First-principles data

Q: What does GGA-PBEsol give for Si3Ge5 (space group Pmm2) (under +0.75% of biaxial strain in the (100) plane ({110} on the underlying cubic axes))?
A: The a-axis lattice constant is 3.943 angstrom, the b lattice parameter is 7.968 angstrom and the cell parameter along the c axis is 5.616 angstrom.

Task: estimate the DFT-LDA result for the (11-20) face of NbSi2C3 (space group P3m1) (6.3 Å film).
Answer: ionization potential 4.3 eV

Q: What does GGA-PBEsol give for the (100) surface of SnSi2CGe2 (space group Imm2) (5.4 Å film)?
A: The surface energy σ is 0.8 J m⁻².

Task: estimate the HSE06 hybrid DFT result for N(O) in wurtzite magnesium oxide (4.17% N) (remark: doubtful).
Answer: calculated largest spacing between adjacent energy levels near the Fermi level 2.672 eV
When undoped MgO (rock-salt, Fm-3m) is measured, the band gap is 7.8 eV (approximate).

Q: What does LAK give for neutral V(C) in Zr2AlC MAX phase (32-atom cell, from the pure elements) (remark: doubtful: it includes the strain energy of another functional's geometry)?
A: The defect formation energy is 2.9 eV.

Q: What does optB88-vdW give for ordered MoTe0.5S1.5 (space group Cm)?
A: The calculated Eg is 0.6 eV.

Q: What does HSE06@PBE give for the (11-20) face of Y2OTe2 (space group P-6m2) (8.0 Å film)?
A: The calculated minimum direct energy gap is 1.926 eV.

Q: What does DFT-LDA give for CoNiB (space group Ima2)?
A: The calculated Eg is 0.0 eV.

Q: What does GGA-PBE give for In3Ga2AlAs6 (space group P3m1)?
A: The calculated energy gap between occupied and unoccupied states is 0.000 eV.

Task: estimate the PBE+U result for Fe(Ti) in SrCaTi2O6 (space group Cmcm) (25% Fe).
Answer: calculated energy gap between occupied and unoccupied states 0.000 eV

Q: What does PW91 give for Si3CGe2 (space group P3m1) (under +2.25% of biaxial strain in the (0001) plane (on the ordered crystal's own axes))?
A: The density of electronic states g(E) within roughly 0.4 eV on either side of the Fermi level is 0.113 states/eV per atom.

Task: estimate the r2SCAN meta-GGA result for the (0001) face of lonsdaleite-type tin (3.8 Å film, hydrogen-capped).
Answer: electron affinity 4.1 eV

Task: estimate the GGA-PBEsol result for the (010) face of ScNb2VB4 (space group Amm2) (8.3 Å film).
Answer: calculated Eg 0.0 eV

Q: What does GGA-PBEsol give for neutral Pb(i) in barium hexafluoroplumbate (BaPbF6) (space group R-3m) (under +1.6% of biaxial strain in the (0001) plane, 24-atom cell)?
A: The maximum atomic displacement in the host lattice is 2.504 angstrom.

Task: estimate the HSE06 hybrid DFT result for 1T-HfS2 (space group P-3m1).
Answer: calculated minimum direct energy gap 2.687 eV

Task: estimate the GGA-PBE result for Ge(C) (next to 6 Ti) in Ti3NbAl2C2 (space group P3m1) (12.5% Ge).
Answer: density of electronic states g(E) within roughly 0.4 eV on either side of the Fermi level 0.425 states/eV per atom

Q: What does GGA-PBEsol give for Zr(Sc) in scandium tantalate (ScTaO4) (space group Pnc2) (1 in 4)?
A: The a-axis lattice constant is 5.149 angstrom, the b lattice parameter is 4.746 angstrom, the cell parameter along the c axis is 5.704 angstrom, the average bond length at the dopant site (6 nearest neighbors) is 2.098 angstrom and the volume change per atom is 0.612 %.

Q: What does r2SCAN meta-GGA give for the (100) face of Pb4SnS5 (space group I4/mmm) (8.5 Å film)?
A: The ionization potential is 4.7 eV.

Task: estimate the GGA-PBEsol result for As(Te) (next to 3 Ge and 3 Sn) in Sn2GeSeTe2 (space group P3m1) (1 in 8).
Answer: substitutional energy 0.5 eV

Task: estimate the r2SCAN meta-GGA result for ordered In0.5Ga0.5Sb (space group Cm).
Answer: density of electronic states g(E) within roughly 0.4 eV on either side of the Fermi level 0.350 states/eV per atom

Q: What does DFT-LDA give for neutral P(As) in ordered InP0.5As0.5 (space group R3m) (28-atom cell, from the pure elements) (remark: doubtful: it includes the strain energy of another functional's geometry)?
A: The defect formation energy is 0.1 eV.

Q: What does HSE06@PBE give for the (010) surface of Ta2O5 (space group Pmmn) (19.7 Å film)?
A: The calculated Eg is 2.9 eV.
As measured, bulk Ta2O5 (phase not stated) has a band gap of 3.9 eV.

Q: What does r2SCAN meta-GGA give for the (111) face of body-centered cubic molybdenum (8.1 Å film)?
A: The calculated Eg is 0.0 eV.
Measurements on bulk Mo (Im-3m) find a band gap of 0 eV (a metal, no gap).

Q: What does GGA-PBE give for a two-dimensional structure of ordered PbTe0.25Se0.75?
A: The electron affinity is 3.4 eV.

Q: What does DFT-LDA give for Ta3CN2 (space group Amm2)?
A: The calculated Eg is 0.0 eV.

Q: What does HSE06@PBE give for N(O) (site 3 of 3) in silica (SiO2) (space group Ima2) (6.25% N)?
A: The calculated largest spacing between adjacent energy levels near the Fermi level is 3.576 eV, the calculated energy gap between occupied and unoccupied states is 2.788 eV, the net spin magnetic moment per cell is 1 μ_B and the largest atomic spin magnetic moment is 0.280 μ_B.
In the lab, undoped SiO2 (amorphous, fused silica) shows a band gap of 9.0 eV (298 K).

Task: estimate the MACE-MPA-0 (machine-learned potential) result for Na12Au2CuAgO8 (space group Amm2).
Answer: arithmetic mean of the Voigt and Reuss shear moduli 15.59 GPa, Young's modulus (Voigt–Reuss–Hill average) 41.02 GPa, highest Γ-point phonon frequency of the simulation cell 610.1 cm-1 and enthalpy of mixing ΔH_mix from the Cmmm end members Na6AuCuO4 and Na6AuAgO4 1.167 meV atom⁻¹

Task: estimate the MACE-MPA-0+D3(BJ) (machine-learned potential) result for neutral V(Se) in InGaSSe (space group P-6m2) (32-atom cell, from the pure elements).
Answer: defect formation energy 1.9 eV

Q: What does GGA-PBEsol give for the (010) face of bismuth selenide (Bi2Se3) (space group Pnma) (8.2 Å film)?
A: The average nearest-neighbor distance is 2.709 angstrom, the film thickness measured between the outermost atomic centers is 7.100 angstrom and the minimum interatomic distance is 2.681 angstrom.

Q: What does GGA-PBEsol give for the (101) surface of CuO (space group P42/mmc) (10.1 Å film)?
A: The average nearest-neighbor distance is 1.873 angstrom, the film thickness measured between the outermost atomic centers is 8.586 angstrom and the minimum interatomic distance is 1.822 angstrom.

Q: What does r2SCAN meta-GGA give for Hf5CP3N (space group Cm)?
A: The density of electronic states g(E) within roughly 0.4 eV on either side of the Fermi level is 0.313 states/eV per atom and the enthalpy of mixing ΔH_mix from the I4/m end members Hf5CN4 and Hf5CP4 is 130.0 meV atom⁻¹.

Task: estimate the GGA-PBE result for the (110) face of HP3-silicon disulfide (13.6 Å film) (remark: doubtful: it includes the strain energy of another functional's geometry).
Answer: surface energy σ 0.6 J m⁻²